When ScNb2Si (P4/mmm) is calculated with DFT (r2SCAN), the average volume per atom is 17.4 A^3/atom.
When CoCu5 (Cmmm) is calculated with hybrid DFT (HSE06), the average volume per atom is 12.1 A^3/atom.